Computed values

At the rev-vdW-DF2 level, CCCC adsorbed on Mo(321) shows a q_ads (Bader) of -2.54 e, a ΔΦ upon adsorption (1 adsorbate per 1.11 nm²) of 0.13 eV and a maximum harmonic vibrational wavenumber of the adsorbate of 1276 cm-1.

According to RPBE//r²SCAN+rVV10, the reaction N-H* + Hf(NMe2)4 → N-Hf(NMe2)3* + HNMe2 (first ligand exchange) on amorphous Si3N4 with 4.3 NH2 and 4.3 NH per nm² (1.16 nm² cell) (remark: not checked against measurements; its edge-sharing tetrahedra may be unusually reactive; one patch of a glass that a learned potential made) has a reaction energy after desorption of the gaseous product, relative to the separated reactants of 0.30 eV, a ΔE_rxn from the separated reactants to the adsorbed products, prior to desorption of 1.03 eV and an energy required to desorb the gaseous product of -0.72 eV.